Computed values

HSE06 hybrid DFT run on Ag6Ge2O7 (P21), +2% uniaxial strain along [001] finished: calculated smallest direct gap = 1.425 eV, strain-induced change in total energy = 0.506 meV atom⁻¹, axial stress under uniaxial loading (tensile positive) = 0.547 GPa
PBEsol+SOC run on K2LiTiCl6 (P-3m1) finished: magnetic moment = 0.10 μB/atom
SevenNet-0 (machine-learned potential) run on tetragonal Mg2TiNbIr2Zn2 (P-4m2) (remark: without LO-TO splitting) finished: highest Γ-point phonon frequency = 272 cm^-1
r2SCAN meta-GGA run on orthorhombic In2Al3As4Sb (Imm2), with the lattice vectors of Ga2Al3As4Sb finished: Debye temperature (elastic) = 301.5 K